formula & symmetry & functional & La spin magnetic moment ms [μ_B] \\
\hline
La5Ge3 & P6_3/mcm, hexagonal & vdW-DF3-opt2 & 0.00 \\
dhcp La & P63/mmc & B3LYP & 0.00 \\